Simulation summary

Calculations on interstitial H near the SiO$_2$/Si(111) interface (2.0 Å from interface 2 in a-SiO$_2$, bonded to 1 O for q = +1 and to 1 H for q = -1) with HSE06 (remark: one site in one model; the defect moves or rebonds away from this site; this method missed its lab check) yield a defect level (+1/0) above E$_V$ of silicon of 0.86 eV, an E$_c$ − E(+1/0), Si of 0.26 eV, a (+1/0) charge transition level above the VBM of amorphous SiO$_2$ of 4.49 eV, a depth of the (+1/0) defect level below the conduction band edge of amorphous SiO$_2$ of 2.99 eV, a defect level (0/-1) above E$_V$ of silicon of 1.01 eV and an E$_c$ − E(0/-1), Si of 0.11 eV.